Calculations on the reaction SiF2CH3* → SiFCH3* + F* on Si-terminated tetragonal WSi2(112) with RPBE//rev-vdW-DF2 (remark: the surface itself rearranges; the barrier may be far too high, as the top wasn't joined to the reactant; no saddle, as the path falls straight to the products) yield an E_max(proposed path) − E(adsorbed reactant) of 0.71 eV.